Simulation summary

We ran PBEsol on ZrNiSi$_{3}$ (zirconium nickel silicide) [Cmmm] and found that its Debye temperature from elastic wave velocities is 581.8 K.
When Mn2FeSi [F-43m] is calculated with PBEsol (remark: doubtful), the Debye temperature from elastic wave velocities is 655.6 K.
We ran HSE06 on Na2Mo2O7 [P-1] and found that its Debye temperature from elastic wave velocities is 252.3 K.
We ran PBEsol on CuPbSeF [P4/nmm] and found that its Debye temperature from elastic wave velocities is 204.5 K.
We ran r2SCAN on TiAu2 [P6/mmm] and found that its Debye temperature from elastic wave velocities is 217.1 K.
We ran PBEsol on antiferroelectric potassium cyanide and found that its Debye temperature from elastic wave velocities is 227.8 K. Experiment gives KCN (NaCl structure, Fm-3m) a Debye temperature of 123 K (from elastic constants, from measured elastic constants).
When TiMoGe$_{2}$Si$_{2}$ [F222] is calculated with PBEsol, the Debye temperature from elastic wave velocities is 551.7 K.
We ran PBEsol on PdO$_{2}$F [C222$_{1}$] and found that its Debye temperature from elastic wave velocities is 330.8 K.
We ran PBEsol on In$_{5}$N$_{3}$As$_{2}$ [C2] and found that its Debye temperature from elastic wave velocities is 295.1 K.
When Cu2AlBSe4 [I-4] is calculated with PBEsol, the Debye temperature from elastic wave velocities is 335.3 K.
We ran SevenNet-l3i5 (machine-learned potential) on intermetallic LaNi$_{2}$In [P6$_{3}$/mmc] and found that its Debye temperature from elastic wave velocities is 220.9 K.
When ordered AlP$_{0.625}$Sb$_{0.375}$ [Amm2] is calculated with PET-OMat-S (machine-learned potential), the Debye temperature from elastic wave velocities is 388.3 K.
We ran MACE-MPA-0 (machine-learned potential) on InGa$_{3}$AsSb$_{3}$ [Amm2] and found that its Debye temperature from elastic wave velocities is 226.8 K.
When intermetallic NbCuNi [Pma2] is calculated with PBEsol, the Debye temperature from elastic wave velocities is 442.4 K.
When Ba$_{4}$AsCl$_{5}$ [Immm] is calculated with SOGGA, the Debye temperature from elastic wave velocities is 185.5 K.
When intermetallic Nb$_{8}$CuNi$_{3}$ [C2/m] is calculated with PBEsol, the Debye temperature from elastic wave velocities is 375.8 K.